Calculated properties

Compound & Space group & Functional & Calculated least direct gap [eV] \\
\hline
orthorhombic Cs$_2$PdAs$_2$ & Cmcm, no. 63 & HSE06 & 1.78 \\